1. Sr2HfZrS6 (space group I4/m): BLYP mean electron mass 0.36 electron masses